According to r2SCAN, S_O–Li_i in zincite (ZnO) (charge state +1) has a mean Bader charge on 2 Zn atoms at 2.0 Å from the defect centre of 1.17 e, a mean Bader charge on 2 O atoms at 2.3 Å from the defect centre of -1.31 e, a q_Bader(Zn) for one atom 2.6 Å from the defect center of 1.26 e, a mean Bader charge on 2 O atoms at 2.7 Å from the defect centre of -1.28 e, a mean Bader charge on 2 Zn atoms at 3.0 Å from the defect centre of 1.23 e and a q_Bader(O) for one atom 3.1 Å from the defect center of -1.32 e.

At the r2SCAN on r2SCAN+rVV10 geometries level, a surface Zn atom (bonded to 3 O, and to Cl of the adsorbate; 3.4 Å below the adsorbate-free surface's top heavy atom) beside intact adsorbed BCl3 on amorphous InGaZnO4 surface with OH at an areal density of 6.9 nm⁻² (adsorbed at a surface density of 0.86 × 10¹⁴ per cm²) (remark: one small patch, and a learned potential made the glass; the surface is metastable, as it has a lower form; a bond of the surface opens) shows a ground-state QTAIM charge of Zn of 1.27 e and a Zn Bader charge (core-hole state, incl. hole charge) of 1.85 e.